{"compound": "a-InGaZnO (In:Ga:Zn = 3:1:1)", "system": "O atom (bonded to 3 In and 1 Zn at 2.11 to 2.24 Å), defect-free, quenched sample 4", "method": "LAK on r²SCAN geometries", "remark": "such values missed their lab check; a learned potential made the glass", "NQCC C_Q for ¹⁷O [MHz]": -2.80}
{"compound": "a-InGaZnO (In:Ga:Zn = 1:3:6)", "system": "O atom (bonded to 1 In, 1 Ga and 1 Zn; 3.23 Å from the defect) at an O vacancy (charge 0; the missing O was bonded to 1 In, 2 Ga and 1 Zn; nearest metals Ga at 1.6 Å, Ga at 1.7 Å, Zn at 1.8 Å, In at 2.8 Å and Ga at 3.2 Å)", "method": "r2SCAN", "remark": "such values missed their lab check; a learned potential made the glass", "NQCC C_Q for ¹⁷O [MHz]": 5.82, "EFG tensor asymmetry": 0.45}
{"compound": "melt-quenched amorphous InGaZnO₄ (quench rate 270 K/ps)", "system": "O atom (bonded to 3 In and 1 Zn; to 3 In and 2 Zn without the defect; 3.80 Å from the defect) at interstitial H (charge -1; as H on metal; nearest metals Ga at 1.8 Å, Zn at 1.8 Å, Zn at 2.0 Å, Ga at 2.7 Å and In at 3.5 Å)", "method": "HSE06 on r²SCAN geometries", "remark": "such values missed their lab check; a learned potential made the glass; usually not the lowest form at this charge", "NQCC C_Q for ¹⁷O [MHz]": 2.87}
{"compound": "amorphous In-Ga-Zn oxide (In:Ga:Zn = 2:2:1)", "system": "O atom (bonded to 2 In, 1 Ga and 1 Zn at 1.88 to 2.26 Å), defect-free, quenched sample 2", "method": "HSE06 on r²SCAN geometries", "remark": "such values missed their lab check; a learned potential made the glass", "NQCC C_Q for ¹⁷O [MHz]": -2.29}
{"compound": "a-InGaZnO (In:Ga:Zn = 1:2:1)", "system": "O atom (bonded to 1 In and 2 Ga; 2.49 Å from the defect) at interstitial H (charge -1; as a hydroxyl; nearest metals Zn at 2.3 Å, Ga at 2.4 Å, Zn at 2.9 Å, In at 2.9 Å and Ga at 3.0 Å)", "method": "r2SCAN", "remark": "such values missed their lab check; a learned potential made the glass; metals trap two of the electrons, and in HSE06 such forms are almost never as stable as charge +1; includes a lasting rearrangement of the glass", "NQCC C_Q for ¹⁷O [MHz]": 3.10, "EFG tensor asymmetry": 0.54}
{"compound": "amorphous In-Ga-Zn oxide (In:Ga:Zn = 5:1:6)", "system": "O atom (bonded to 1 In and 3 Zn at 1.92 to 2.47 Å), defect-free, quenched sample 3", "method": "r2SCAN", "remark": "such values missed their lab check; a learned potential made the glass", "NQCC C_Q for ¹⁷O [MHz]": 3.69, "EFG tensor asymmetry": 0.83}
{"compound": "amorphous Ga-Zn-O with Ga:Zn = 1:1", "system": "O atom (bonded to 1 Ga and 3 Zn; 3.98 Å from the defect) at interstitial H (charge -1; as a hydroxyl; nearest metals Ga at 2.4 Å, Ga at 2.5 Å, Zn at 2.5 Å, Ga at 2.7 Å and Ga at 2.9 Å)", "method": "LAK on r²SCAN geometries", "remark": "such values missed their lab check; a learned potential made the glass; metals trap two of the electrons, and in HSE06 such forms are almost never as stable as charge +1; includes a lasting rearrangement of the glass", "NQCC C_Q for ¹⁷O [MHz]": 2.10}
{"compound": "amorphous In-Ga-Zn oxide (In:Ga:Zn = 1:3:2)", "system": "O atom (bonded to 2 Ga and 1 Zn at 1.85 to 2.05 Å), defect-free, quenched sample 3", "method": "LAK on r²SCAN geometries", "remark": "such values missed their lab check; a learned potential made the glass", "NQCC C_Q for ¹⁷O [MHz]": 3.58}
{"compound": "Ga₂O₃ in the amorphous phase", "system": "O atom (bonded to 3 Ga at 1.81 to 1.97 Å), defect-free, quenched sample 3", "method": "r2SCAN", "remark": "such values missed their lab check; a learned potential made the glass", "NQCC C_Q for ¹⁷O [MHz]": 5.32, "EFG tensor asymmetry": 0.69}
{"compound": "amorphous In-Zn oxide (In:Zn = 1:3)", "system": "O atom (bonded to 1 In and 3 Zn; 2.70 Å from the defect) at an O vacancy holding two H (charge +2; as one H on metal and a hydroxyl; the missing O was bonded to 3 In and 1 Zn; nearest metals Zn at 2.1 Å, In at 2.1 Å, In at 2.2 Å, In at 2.7 Å and Zn at 2.8 Å)", "method": "LAK on r²SCAN geometries", "remark": "such values missed their lab check; a learned potential made the glass", "NQCC C_Q for ¹⁷O [MHz]": 2.51}
{"compound": "a-InGaZnO (In:Ga:Zn = 5:1:3)", "system": "O atom (bonded to 2 In and 1 Ga; to 2 In, 1 Ga and 1 Zn without the defect; 2.41 Å from the defect) at interstitial H (charge -1; as H on metal; nearest metals In at 1.8 Å, Zn at 1.9 Å, In at 2.3 Å, Ga at 2.5 Å and Zn at 3.4 Å)", "method": "HSE06 on r²SCAN geometries", "remark": "such values missed their lab check; a learned potential made the glass; usually not the lowest form at this charge", "NQCC C_Q for ¹⁷O [MHz]": 4.71}
{"compound": "a-InGaZnO (In:Ga:Zn = 4:2:3)", "system": "O atom (bonded to 4 In at 2.12 to 2.37 Å), defect-free, quenched sample 1", "method": "LAK on r²SCAN geometries", "remark": "such values missed their lab check; a learned potential made the glass", "NQCC C_Q for ¹⁷O [MHz]": -1.77}
{"compound": "amorphous In-Ga oxide (In:Ga = 1:1)", "system": "O atom (bonded to 4 In and 1 Ga; 2.96 Å from the defect) at interstitial H (charge -1; as H on metal; nearest metals Ga at 1.6 Å, In at 1.8 Å, Ga at 3.3 Å, In at 3.3 Å and In at 3.5 Å)", "method": "HSE06 on r²SCAN geometries", "remark": "such values missed their lab check; a learned potential made the glass; usually not the lowest form at this charge; includes a lasting rearrangement of the glass; the sign means little, as η is near 1", "NQCC C_Q for ¹⁷O [MHz]": -1.97}
{"compound": "amorphous Ga-Zn-O with Ga:Zn = 1:2", "system": "O atom (bonded to 2 Ga and 2 Zn; 3.18 Å from the defect) at an O vacancy holding two H (charge +2; as one H on metal and a hydroxyl; the missing O was bonded to 2 Ga and 1 Zn; nearest metals Ga at 1.8 Å, Ga at 1.9 Å, Zn at 2.3 Å, Zn at 2.7 Å and Zn at 3.6 Å)", "method": "HSE06 on r²SCAN geometries", "remark": "such values missed their lab check; a learned potential made the glass", "NQCC C_Q for ¹⁷O [MHz]": -1.50}
{"compound": "a-InGaZnO (In:Ga:Zn = 4:1:1)", "system": "O atom (bonded to 2 In and 1 Ga; 2.71 Å from the defect) at an O vacancy holding one H (charge +1; as H on metal; the missing O was bonded to 2 In, 1 Ga and 1 Zn; nearest metals Ga at 2.0 Å, Zn at 2.2 Å, In at 2.4 Å, In at 2.6 Å and In at 2.8 Å)", "method": "HSE06 on r²SCAN geometries", "remark": "such values missed their lab check; a learned potential made the glass", "NQCC C_Q for ¹⁷O [MHz]": 5.26}
{"compound": "amorphous In-Ga-Zn oxide (In:Ga:Zn = 2:1:1)", "system": "O atom (bonded to 1 In, 1 Ga and 1 Zn; 3.11 Å from the defect) at interstitial H (charge -1; as H on metal; nearest metals In at 1.8 Å, In at 2.3 Å, Zn at 2.4 Å, Zn at 3.0 Å and Zn at 3.1 Å)", "method": "r2SCAN", "remark": "such values missed their lab check; a learned potential made the glass; usually not the lowest form at this charge", "NQCC C_Q for ¹⁷O [MHz]": 4.73, "EFG tensor asymmetry": 0.38}
{"compound": "a-InGaZnO (In:Ga:Zn = 1:1:2)", "system": "O atom (bonded to 2 In and 2 Zn; 3.85 Å from the defect) at interstitial H (charge -1; as a hydroxyl; nearest metals Ga at 2.3 Å, Zn at 2.4 Å, Zn at 2.5 Å, Ga at 2.6 Å and In at 2.8 Å)", "method": "r2SCAN", "remark": "such values missed their lab check; a learned potential made the glass; metals trap two of the electrons, and in HSE06 such forms are almost never as stable as charge +1; includes a lasting rearrangement of the glass", "NQCC C_Q for ¹⁷O [MHz]": -2.17, "EFG tensor asymmetry": 0.34}
{"compound": "amorphous Ga-Zn oxide (Ga:Zn = 5:1)", "system": "O atom (bonded to 3 Ga at 1.82 to 1.97 Å) (the higher in coupling of 2 such), defect-free, quenched sample 1", "method": "LAK on r²SCAN geometries", "remark": "such values missed their lab check; a learned potential made the glass", "NQCC C_Q for ¹⁷O [MHz]": 6.02}
{"compound": "amorphous In2O3", "system": "O atom (bonded to 3 In; 3.73 Å from the defect) at an O vacancy (charge 0; the missing O was bonded to 3 In; nearest metals In at 1.7 Å, In at 2.1 Å, In at 2.3 Å, In at 3.3 Å and In at 4.0 Å)", "method": "LAK on r²SCAN geometries", "remark": "such values missed their lab check; a learned potential made the glass; the structure isn't a minimum in HSE06; it may ionize in a larger cell", "NQCC C_Q for ¹⁷O [MHz]": 4.18}
{"compound": "a-InGaZnO (In:Ga:Zn = 3:1:2)", "system": "O atom (bonded to 4 Zn; 3.17 Å from the defect) at an O vacancy (charge +2; the missing O was bonded to 1 In, 1 Ga and 2 Zn; nearest metals Zn at 2.0 Å, Zn at 2.3 Å, In at 2.6 Å, Ga at 2.6 Å and In at 3.3 Å)", "method": "LAK on r²SCAN geometries", "remark": "such values missed their lab check; a learned potential made the glass", "NQCC C_Q for ¹⁷O [MHz]": -1.41}